First-principles data

PBEsol gives Al<sub>2</sub>GaIn<sub>5</sub>P<sub>6</sub>Sb<sub>2</sub> (Pm) a mean bond length at the In site for 4-fold coordination of 2.610 Å and a mean bond length at the Ga site for 4-fold coordination of 2.488 Å.